Formula; Space group; Case; Method; Remark; Result
WH2F + F⁻ channel of DEA to gaseous WH2F2; -; -; CCSD(T)//ωB97X-D3(BJ); "not checked against measurements; a ground state's spin is unsure"; thermochemical threshold energy at 0 K 2.43 eV
Mn on the Al site at the Σ3 (112)[1-10] symmetric tilt grain boundary of CsCl-type NiAl; -; segregant areal density 1.24 nm^-2; r²SCAN + Landauer transport; "this method missed its lab check on pure metals' clean boundaries; what a magnetic solute adds depends strongly on the functional; may not be converged"; "specific resistance of one spin channel alone (spin up) 0.616 fΩ m²; specific resistance of one spin channel alone (spin down) 0.741 fΩ m²"
clean RuAl(110); -; C atom (bonded to H, C and N, and to Ru of the surface) of intact adsorbed pyridine, 1.00 nm⁻² coverage; RPBE ΔSCF on r²SCAN+rVV10 geometries; its lab check passed, but had no case like this; core-level C 1s binding energy (from the Fermi level, calibrated to one measured line) 284.94 eV
beta-silicon carbide; -; point defect As_i, +5 charge state, 1 × 10²⁰ defects per cm³, excluding phonon scattering by free carriers; PBEsol (partly with r²SCAN force constants) + T-matrix and Boltzmann transport; "the same calculation in r2SCAN missed its lab check on dopants that give free carriers; the defect's scattering is probably a little low"; "mean phonon-defect scattering rate (2 THz) 1.1 ns⁻¹; mean phonon-defect scattering rate (3 THz) 7.5 ns⁻¹; mean phonon-defect scattering rate (4 THz) 42 ns⁻¹; mean phonon-defect scattering rate (6 THz) 320 ns⁻¹; mean phonon-defect scattering rate (8 THz) 250 ns⁻¹; mean phonon-defect scattering rate (12 THz) 270 ns⁻¹"
gallium nitride (GaN); -; N_i–N_i center, q = 0; DFT (r2SCAN); -; "Bader charge of N (one atom 0.6 Å from the defect's centre, the lower in value of 2 sorts there) -0.62 e; Bader charge of N (one atom 0.6 Å from the defect's centre, the higher in value of 2 sorts there) -0.38 e; Bader charge of N (one atom 1.7 Å from the defect's centre) -0.98 e; Bader charge of Ga (one atom 2.1 Å from the defect's centre) 1.64 e; Bader charge of Ga (one atom 2.2 Å from the defect's centre) 1.59 e; Bader charge of Ga (one atom 2.5 Å from the defect's centre, the lower in value of 2 sorts there) 1.62 e"
clean TiN(100); -; "MoO2Cl2 adsorbed on a full inhibitor layer of thiophene (bound by thiophene → C4H3S* + ½ H2; 3.9 per nm²), surface cell area 1.78 nm²"; transition-state theory on rev-vdW-DF2//r²SCAN+rVV10; "not checked against measurements; its electronic state is in doubt; with estimated vibrations"; "Arrhenius activation energy of molecular desorption (400 °C) 1.26 eV; log10 of the rate constant of molecular desorption in s⁻¹ (250 °C) 7.0; log10 of the rate constant of molecular desorption in s⁻¹ (400 °C) 9.7; log10 of the rate constant of molecular desorption in s⁻¹ (550 °C) 11.4"
Ga2O3 (amorphous); -; O atom (bonded to 3 Ga at 1.83 to 2.11 Å), quenched structure 1, no defects; r²SCAN with semicore states; "such values missed their lab check; a learned potential made the glass"; quadrupole coupling C_Q of ¹⁷O 4.97 MHz
titanium aluminum carbide 312 (Ti3AlC2); P6_3/mmc; -; RPBE + Boltzmann transport; the same calculation in r2SCAN missed its lab check; "phonon-limited resistivity at 295 K (along a) 13.1 μΩ cm; phonon-limited resistivity at 295 K (along c) 70.0 μΩ cm; phonon-limited resistivity at 295 K (averaged over directions) 18.0 μΩ cm"
alpha-aluminum oxide; R-3c; V_Al–H_i center, charge 0, spin 1, about C1 symmetry, nucleus: O with 4 Al at 1.87 to 2.01 Å, 2.5 Å from the atom with the most spin; hybrid DFT (HSE06); "the ground state is unsure; the sign means little, as η is near 1"; "quadrupole coupling eQVzz/h of ¹⁷O -1.04 MHz; field-gradient asymmetry η 0.90"
shorted MIM structure with rhodium-terminated RhAl(001) plates and a (001)-oriented P4mm PbTiO3 insulator; -; 17-cation-layer film, TiO2 termination, CsCl-structured RhAl strained to the film lattice, abrupt monodomain model, polarization pointing from the first layer to the last; r²SCAN+rVV10; "not checked against measurements; the electrode is strained by up to 7.8%"; "density of states at the Fermi level in cation plane 13 0.090 per eV per cation; density of states at the Fermi level in cation plane 14 0.0039 per eV per cation; density of states at the Fermi level in cation plane 15 0.39 per eV per cation; density of states at the Fermi level in cation plane 16 0.040 per eV per cation; density of states at the Fermi level in cation plane 17 0.27 per eV per cation"
a-In-Zn-O (cation ratio In:Zn = 1:1); -; "O atom (bonded to 4 In; 3.70 Å from the defect) at interstitial H (charge +1; as a hydroxyl; nearest metals Zn at 2.4 Å, Zn at 2.6 Å, In at 2.6 Å, In at 2.8 Å and In at 3.0 Å)"; DFT (r2SCAN); "not checked against measurements; a learned potential made the glass; without the cell's charged background, about 0.2 eV higher per unit of positive charge; with the core hole its sign may differ"; "initial-state O 1s binding-energy shift (relative to its element's mean in the defect-free film) 0.69 eV; initial-state O 1s binding-energy shift (relative to the same atom without the defect) 0.12 eV"
an O vacancy in amorphous In-Zn oxide (In:Zn = 2:1); -; mean over 5 sites with 4 In around the O site; hybrid DFT (HSE06); "a learned potential made the glass; not checked against measurements"; lowest single-hop barrier (charge +2, the vacancy moves) 0.67 eV